Q: What does SCAN+rVV10 give for a (11-20) slab of rhombohedral RbCrSe2 [R3m, #160] (thickness t = 5.7 Å) (remark: doubtful: the cell's symmetry or starting geometry may have kept it from a lower structure)?
A: The net spin moment is 0.6 μ_B/atom.